Q: What does r2SCAN ΔSCF on r2SCAN+rVV10 geometries give for a surface Ir atom (bonded to 9 Ir, and to N of the adsorbate; 1.1 Å below the adsorbate-free surface's top heavy atom) beside intact adsorbed NMe3 on Ir(111)-(2×2) with 0.25 ML of O in fcc sites (coverage 0.98 × 10¹⁴ cm⁻²) (remark: its lab check passed, but had no case like this)?
A: The BE(Ir 4f7/2) relative to the Fermi edge with single-line experimental calibration is 60.39 eV, the binding energy offset of the iridium 4f7/2 photoemission peak from the substrate's own peak is -0.42 eV, the Ir 4f7/2 CLS in the initial-state approximation, relative to the substrate peak is -0.51 eV and the ΔBE_final(Ir 4f7/2) vs. substrate peak is 0.09 eV.